Simulation summary

rev-vdW-DF2//r2SCAN+rVV10 run on amorphous InGaZnO4 with 6.9 OH/nm², reaction O-AlMeCl* + H2O → O-AlCl(OH)* + CH4 (co-reactant's ligand exchange; following O-H* + AlMe2Cl → O-AlMeCl* + CH4; the grafted Al is bonded to one O and one OH of the surface), 1.16 nm² supercell (remark: r2SCAN+rVV10 missed its lab check on barriers; a higher saddle may lie on the way; one patch of a glass that a learned potential made; other bonds change too; the barrier may be largely the molecule's release from another site) finished: activation barrier (largest rise from a minimum to a saddle) = 1.25 eV, transition-state energy (relative to the separated reactants) = 0.46 eV, reverse barrier (largest rise from a minimum to a saddle) = 1.99 eV